* amorphous HfO2 on amorphous InGaZn4O7, N on O's site with added H (charge +6; 4.0 Å into the amorphous InGaZn4O7 from the interface; nearest its centre are Zn at 1.7 Å, O at 1.8 Å and H at 2.1 Å) in a stack: PBEsol on HSE06 geometries (remark: atoms' shifts narrowly missed their lab check; one small model of the interface; includes a wider rearrangement of the stack; an unsure alignment; atoms move off their sites) change in initial-state Zn 2p binding energy caused by the defect at one atom 1.7 Å from its centre 0.49 eV, change in initial-state O 1s binding energy caused by the defect at one atom 1.8 Å from its centre 0.47 eV, initial-state O 1s BE shift due to the defect for the atom with the lower of 2 distinct values 2.2 Å from its center 0.88 eV, defect-induced chemical shift of the oxygen 1s binding energy (initial state, one atom, higher-valued of 2 environments at 2.2 Å from the defect centre) 2.93 eV, change in initial-state In 3d binding energy caused by the defect at one atom 2.4 Å from its centre 0.72 eV, change in initial-state O 1s binding energy caused by the defect at one atom 2.8 Å from its centre 0.28 eV